DFT results

SevenNet-l3i5 (machine-learned potential) predicts that Mg4CdZnO6 (Pm, no. 6) has an arithmetic mean of the Voigt and Reuss shear moduli of 28.09 GPa, a polycrystalline Young's modulus (Hill) of 76.13 GPa, a largest normal-mode wavenumber at the simulation cell's Brillouin-zone center of 658.8 cm⁻¹, a mixing enthalpy with respect to P-4m2 Mg5ZnO6 and P-4m2 Cd5ZnO6 of 14.76 meV atom⁻¹, a ν (Hill average) of 0.355 and a v_L (polycrystal) of 6.218 km/s. PET-OMAD-S+D3(BJ) (machine-learned potential) gives LiBeZrAu (F-43m) an arithmetic mean of the Voigt and Reuss shear moduli of 32.32 GPa, a polycrystalline Young's modulus (Hill) of 89.37 GPa, a c11 of 147.5 GPa, a c12 of 116.7 GPa, a c44 of 52.80 GPa and a ν (Hill average) of 0.383. MACE-MPA-0 (machine-learned potential) predicts that LaZn2GaAl (Imm2, no. 44) has an arithmetic mean of the Voigt and Reuss shear moduli of 44.72 GPa, a polycrystalline Young's modulus (Hill) of 110.8 GPa, a ν (Hill average) of 0.239, a v_L (polycrystal) of 4.640 km/s, a S-wave velocity of the polycrystalline material of 2.719 km/s and a θ_D^el of 330.0 K. rVV10 gives Ti4N4At3Br (Fmm2) an arithmetic mean of the Voigt and Reuss shear moduli of 27.65 GPa, a polycrystalline Young's modulus (Hill) of 69.25 GPa and a ν (Hill average) of 0.252. DFT-PBEsol predicts that Cu4SnSiS6 (Cm) has an arithmetic mean of the Voigt and Reuss shear moduli of 32.39 GPa, a polycrystalline Young's modulus (Hill) of 86.05 GPa, a largest normal-mode wavenumber at the simulation cell's Brillouin-zone center of 511.6 cm⁻¹, a mixing enthalpy with respect to Cmc21 Cu2SiS3 and Cmc21 Cu2SnS3 of 7.229 meV atom⁻¹, a ν (Hill average) of 0.329 and a v_L (polycrystal) of 5.312 km/s. DFT (LDA) predicts that Ga2AlP2Sb (Cm, no. 8) has an arithmetic mean of the Voigt and Reuss shear moduli of 43.39 GPa, a polycrystalline Young's modulus (Hill) of 109.7 GPa, a ν (Hill average) of 0.265, a Vickers hardness H_V from an empirical formula of 6.552 GPa and a v_L (polycrystal) of 5.595 km/s. PET-OMat-S (machine-learned potential) gives Ti3Mo2Rh (P4/mmm, no. 123) an arithmetic mean of the Voigt and Reuss shear moduli of 34.55 GPa, a polycrystalline Young's modulus (Hill) of 97.21 GPa, a c11 of 233.8 GPa, a c12 of 155.4 GPa, a c13 of 132.8 GPa and a c33 of 255.5 GPa. DFT-PBEsol predicts that Li2AgPO4 (I-42m, no. 121) has an arithmetic mean of the Voigt and Reuss shear moduli of 32.24 GPa, a polycrystalline Young's modulus (Hill) of 84.95 GPa, a c11 of 138.0 GPa, a c12 of 77.37 GPa and a c13 of 63.49 GPa. PET-OMAD-S (machine-learned potential) predicts that Nb4Mo (I4/m, no. 87) has an arithmetic mean of the Voigt and Reuss shear moduli of 41.05 GPa, a polycrystalline Young's modulus (Hill) of 113.8 GPa, a c11 of 226.0 GPa, a c12 of 148.2 GPa, a c13 of 124.7 GPa and a c33 of 253.3 GPa. MACE-MPA-0 (machine-learned potential) predicts that Sn2AsTe (R-3m, no. 166) has an arithmetic mean of the Voigt and Reuss shear moduli of 23.94 GPa, a polycrystalline Young's modulus (Hill) of 61.67 GPa, a c11 of 78.65 GPa, a c12 of 27.21 GPa, a c13 of 38.38 GPa and a c33 of 70.95 GPa. PET-MAD-S 1.6 (machine-learned potential) gives Ti5W4 (P-3m1, no. 164) an arithmetic mean of the Voigt and Reuss shear moduli of 17.80 GPa, a polycrystalline Young's modulus (Hill) of 51.53 GPa, a c11 of 200.6 GPa, a c12 of 149.8 GPa, a c13 of 142.6 GPa and a c33 of 210.0 GPa. DFT-PBEsol predicts that SrP4 (P2_1/c, no. 14) has an arithmetic mean of the Voigt and Reuss shear moduli of 17.42 GPa, a polycrystalline Young's modulus (Hill) of 46.35 GPa, a ν (Hill average) of 0.330, a v_L (polycrystal) of 4.923 km/s, a S-wave velocity of the polycrystalline material of 2.479 km/s and a θ_D^el of 283.9 K. DFT-PBEsol gives Cd2HgZnTeSe2S (Pm, no. 6) an arithmetic mean of the Voigt and Reuss shear moduli of 17.30 GPa, a polycrystalline Young's modulus (Hill) of 46.76 GPa, a largest normal-mode wavenumber at the simulation cell's Brillouin-zone center of 259.7 cm⁻¹, a mixing enthalpy with respect to Pmm2 Cd2HgZnSe3S and Pmm2 Cd2HgZnTe3S of 8.129 meV atom⁻¹, a ν (Hill average) of 0.352 and a v_L (polycrystal) of 3.496 km/s. Stillinger-Weber (force field) predicts that CdHg6S7 (R3m, no. 160) has an arithmetic mean of the Voigt and Reuss shear moduli of 26.31 GPa, a polycrystalline Young's modulus (Hill) of 69.84 GPa, a c11 of 105.8 GPa, a c12 of 49.76 GPa, a c13 of 46.56 GPa and a c33 of 109.9 GPa. DFT-PBEsol gives K2CsOBr (P4/mmm, no. 123) an arithmetic mean of the Voigt and Reuss shear moduli of 11.58 GPa, a polycrystalline Young's modulus (Hill) of 29.09 GPa, a c11 of 44.49 GPa, a c12 of 12.82 GPa and a c13 of 6.47 GPa. DFT-r2SCAN predicts that Ra2SrSeS2 (C2/c) has an arithmetic mean of the Voigt and Reuss shear moduli of 24.26 GPa, a polycrystalline Young's modulus (Hill) of 60.84 GPa, a largest normal-mode wavenumber at the simulation cell's Brillouin-zone center of 221.3 cm⁻¹, a mixing enthalpy with respect to Immm Ra2SrS3 and Immm Ra2SrSe3 of 5.595 meV atom⁻¹, a ν (Hill average) of 0.254 and a v_L (polycrystal) of 3.673 km/s.